DFT results

With HSE06, we obtain for a neutral H interstitial in CdSn5Te6 (C2/m) (36-atom cell, from the pure elements) (remark: doubtful: it includes the strain energy of another functional's geometry) a ΔEf of 1.28 eV. With PBEsol, we obtain for Ru4VGe3 (I4/mmm) a formation energy from the elements of -0.31 eV/atom. With HISS, we obtain for Sn2Ag4Ba3 (010) (C2/m) (slab thickness = 9.6 Å) a workfunction of 3.31 eV. Calculations on neutral V_N (next to 3 In and 3 Sc) in In2Sc3YN6 (P-3m1) (relative to the pure elements, supercell of 36 atoms) with PBEsol yield a ΔEf of 2.08 eV. With PBEsol, we obtain for the (0001) surface of V2WMo2 (R-3m) (4.4 Å film) a workfunction of 3.72 eV. Calculations on Ga_In (next to 3 Ag and 9 In) in SnIn4Ag3 (P3m1) (site fraction 1/16) with PBEsol yield an energy of substitution of 0.03 eV. Calculations on a sheet of MoVS3Se (Pm) (1 layer) with r2SCAN+D3(BJ) yield an energy of cleavage of 0.49 J/m2. Calculations on TlYSSe (11-20) (P6_3mc) (slab thickness = 6.0 Å) with PBEsol yield a γ_surf of 0.68 J/m2. With r2SCAN+SOC, we obtain for Sc2Al3Ge2 (C2/m) a calculated energy gap of 0.00 eV. Calculations on Si substituting for B (site 4 of 5) in In2B5N7 (Cm) (1 in 15) with PBEsol (remark: doubtful) yield an energy of substitution of 0.35 eV. Calculations on a neutral As-on-Al antisite in In3AlAs4 (I-42m) (40-atom cell) with r2SCAN yield an average displacement of first-nearest-neighbor atoms away from the defect site of 0.130 angstrom and a largest host-atom relaxation distance of 0.130 angstrom. Calculations on FeMn2B2 (101) (P4/mbm) (slab thickness = 7.7 Å) with HSE06 yield a calculated energy gap of 0.00 eV.